First-principles data

We ran PBE+D3(BJ) on a two-dimensional structure of ZrSeTe (P3m1, No. 156) (5 layers) and found that its density of states within about 0.2 eV of the Fermi level is 0.254 states/eV per atom.

We ran DFT (PBE) on the (001) surface of WMo2Si6 (C222) (6.5 Å film) and found that its work function is 4.23 eV.

When substitutional germanium on the tin site in SnSe2O6 (Pa-3, No. 205) (1 in 4) is calculated with r2SCAN meta-GGA, the lattice constant a is 8.125 Å and the mean distance from the doped site to its 6 nearest neighbours is 1.893 Å.

When a neutral Mo vacancy in MoGeSi (I4mm) (27-atom cell) is calculated with vdW-DF-C09, the density of states within about 0.4 eV of the Fermi level is 0.177 states/eV per atom.

When TaMoS3Te (P3m1, No. 156) is calculated with DFT-LDA (remark: doubtful), the density of states within about 0.4 eV of the Fermi level is 0.383 states/eV per atom.

We ran PBE+D3(BJ) on a two-dimensional structure of Hf3ZrSe8 (P2/m, No. 10) (1 layer) and found that its electron affinity is 5.03 eV.

When a (001) slab of lautite (CuAsS) (5.5 Å film) is calculated with PET-OMAD-S (machine-learned potential), the surface energy is 0.98 J/m2.

We ran r2SCAN meta-GGA on substitutional arsenic on the germanium site (site 3 of 6) in Ge6Si (C2/m, No. 12) (1 in 36) and found that its lattice constant a is 6.928 Å, its lattice constant b is 4.002 Å, its lattice constant c is 22.90 Å, its mean distance from the doped site to its 4 nearest neighbours is 2.505 Å and its change in volume per atom is 0.831 %.

When ZrBeSi (P63/mmc, No. 194) is calculated with revTPSS, the theoretical band gap is 0.00 eV.

Experiment gives bulk BaSnS2 (monoclinic, P21/c) a band gap of 2.4 eV. When the (010) surface of BaSnS2 (P21/c) (12.1 Å film) is calculated with HSE06@PBE, the theoretical smallest direct gap is 2.674 eV.

When Cu2SeSO8 (Amm2, No. 38) is calculated with PBE+U, the net magnetic moment is 0.17 μB/atom.

We ran r2SCAN meta-GGA on the (110) surface of Fe3MnPtNi (P4mm) (7.2 Å film) and found that its density of states within about 0.2 eV of the Fermi level is 0.742 states/eV per atom, its spin polarisation near the Fermi level is -45.00 % and its largest spin moment on one atom is 3.846 μB.